Computed values

| crystal | system | functional | substrate deformation energy E_def,sub [eV] | molecular deformation energy on adsorption [eV] | ΔE_int of the deformed adsorbate and slab [eV] | non-local dispersion part of the adsorption energy [eV] | change in zero-point energy upon adsorption [eV] | highest harmonic ν̃ of the adsorbate [cm^-1] |
|---|---|---|---|---|---|---|---|---|
| SiF4 on α-quartz SiO2(0001) with 9.7 geminal silanols per nm² | coverage 0.70 per nm², intact | r2SCAN+rVV10 | 0.01 | 0.01 | -0.35 | -0.16 | 0.02 | 1029 |